Computed values

crystal; symmetry; functional; static dielectric constant
strontium magnesium oxide (SrMgO2); P3121; PBEsol; 13